## Zr2SiGeTeSe (Pmm2)
DFT (LDA) results
remark: doubtful: it includes the strain energy of another functional's geometry
energy of mixing ΔE_mix (reference states: Zr2Si2TeSe and Zr2Ge2TeSe, both in space group P4mm): 5.017 meV per atom